{"compound": "SrCa2O3", "space_group": "P-3m1", "method": "DFT-r2SCAN", "mass density [g/cc]": 4.02, "E_compound − E_competing phases [meV/atom]": 25, "cohesive energy [eV/atom]": 5.53}
{"compound": "YFe6Ga6", "space_group": "Immm", "method": "DFT-r2SCAN", "mass density [g/cc]": 7.57, "E_compound − E_competing phases [meV/atom]": -4, "cohesive energy [eV/atom]": 4.06, "density of states at the Fermi level [per eV per atom]": 0.42}
{"compound": "La2SnSb", "space_group": "Cmcm", "method": "r²SCAN+rVV10", "mass density [g/cc]": 6.42, "E_compound − E_competing phases [meV/atom]": 14, "cohesive energy [eV/atom]": 4.90, "density of states at the Fermi level [per eV per atom]": 0.50}
{"compound": "ScMg2Ag", "space_group": "Fm-3m", "method": "DFT-r2SCAN", "mass density [g/cc]": 4.25, "E_compound − E_competing phases [meV/atom]": 79, "cohesive energy [eV/atom]": 2.65, "density of states at the Fermi level [per eV per atom]": 0.40}